compound & space group & functional & result \\
\hline
BaCa7Mg5 & Imm2 & r²SCAN & partial DOS of Ba 5d states at EF per eV and Ba atom 1.38; partial DOS of Ca 3d states at EF per eV and Ca atom 0.81 \\
La3Pt2 & R-3 & r²SCAN & partial DOS of La 5d states at EF per eV and La atom 1.05; partial DOS of La 4f states at EF per eV and La atom 0.11; partial DOS of Pt 5d states at EF per eV and Pt atom 0.12 \\